First-principles data

crystal & symmetry & case & functional & remark & result \\
\hline
MoSiGe & P3$_2$12 & - & PET-OMat-S (machine-learned potential) & - & formation energy -0.23 eV per atom \\
TiHf$_2$SeS$_5$ & P1 & - & r²SCAN+D3(BJ) & - & mean distance from S to its 3 nearest neighbours 2.501 Å \\
Cr$_3$VS$_6$ & R$\bar{3}$ & - & DFT (PBEsol) & not the ground state & formation energy -0.80 eV per atom \\
TiIrZnAl & F-43m & -3% uniaxial strain along [111] & DFT (PBEsol) & - & volume 13.9 Å³ per atom \\
Mo$_2$WS$_2$Se$_4$ & Cm & ε_[010] = +1.2%, uniaxial & rVV10 & - & energy relative to the unstrained cell 1.453 meV/atom; uniaxial stress, positive in tension 1.879 GPa \\
W$_2$VTiN$_4$ & Amm2 & - & DFT (PBEsol) & - & volume 9.4 Å³ per atom \\
Mo$_3$TiS$_2$Se$_6$ & P3m1 & -4.5% biaxial strain parallel to (0001) & r²SCAN+rVV10 & - & density of states within about 0.4 eV of the Fermi level 0.193 states/eV per atom \\
Ag$_8$Mn & I4/mmm & - & SevenNet-l3i5 (machine-learned potential) & not the ground state & elastic constant C44 32.01 GPa; Poisson's ratio (Hill average) 0.394; longitudinal speed of sound in a polycrystal 3.697 km/s; transverse speed of sound in a polycrystal 1.550 km/s; elastic Debye temperature 199.7 K \\
Zn$_3$Te$_2$Se & Immm & - & hybrid DFT (HSE06) & - & volume 22.1 Å³ per atom \\
P$_4$Se$_3$ (tetraphosphorus triselenide) & R$\bar{3}$m & - & rVV10 & - & formation energy 0.12 eV per atom \\
MgZn3SeTe3 & R3m & - & hybrid DFT (HSE06) & - & calculated smallest direct gap 2.311 eV \\
ZnZrHf & P6$_3$/mmc & - & DFT (PBEsol) & without LO-TO splitting & highest zone-center phonon 185 cm⁻¹ \\
ZnNa$_2$O$_2$ & Ibam & - & DFT (r2SCAN) & doubtful & hole mass (harmonic mean over directions) 1.658 m_e \\
CuAg$_2$SbSe$_4$ & I$\bar{4}$2m & - & PET-MAD-S 1.6 (machine-learned potential) & - & elastic constant C44 18.73 GPa; Poisson's ratio (Hill average) 0.377; longitudinal speed of sound in a polycrystal 3.505 km/s; transverse speed of sound in a polycrystal 1.555 km/s; elastic Debye temperature 176.9 K \\
Zr$_2$Ti$_2$N$_3$ & C2/m & in the Ti$_2$V$_2$N$_3$ lattice & HISS & - & calculated band gap 0.00 eV \\
MnCaAs & P4/nmm & in the BaMnAs lattice & HSE06+D3(BJ) & doubtful: it relaxed to a cell whose proportions differ from the given one's by over 8% & density of states within about 0.2 eV of the Fermi level 0.157 states/eV per atom; spin polarisation near the Fermi level -53.96 %; largest spin moment on one atom 4.330 μB \\